Crystal, Case, Functional, Remark, "ΔE_rxn per molecule (vs uncoated surface + gas, negative if favourable) [eV]", Surface work function prior to functionalisation [eV]
clean NiAl(110) surface, "ordered monolayer of the phosphonic acid C11H25O3P (R-PO(OH)2 → RPO3H* + ½ H2, R = undecyl), coverage 3.46 molecules nm⁻², 2 per surface cell", r²SCAN+rVV10 on rev-vdW-DF2 geometries, not checked against measurements, -3.11, 4.87